Calculated properties

crystal & symmetry & functional & remark & alloy formation enthalpy from the P-4 parent compounds Li$_{3}$Hg$_{2}$In$_{3}$Se$_{8}$ and Li$_{3}$Hg$_{2}$In$_{3}$S$_{8}$ [meV per atom] \\
\hline
Li$_{3}$Hg$_{2}$In$_{3}$SeS$_{7}$ & P1 & TPSS & doubtful: it includes the strain energy of another functional's geometry & 4.838 \\